With HSE06 hybrid DFT, we obtain for Ir₃Ni in P-6m2, no. 187 (remark: doubtful: it includes the strain energy of another functional's geometry) an E_f of 0.16 eV per atom.